Computed values

* an O vacancy with added H near the interface of amorphous HfO2 on amorphous SiO2 (model 2), 0.3 Å into the amorphous HfO2 from interface 1: hybrid DFT (HSE06) (remark: one site in one model; a metastable level; this method missed its lab check) trap energy E<sub>T</sub> − E<sub>V</sub> for the 0/-1 transition, with respect to the a-HfO<sub>2</sub> valence band 3.83 eV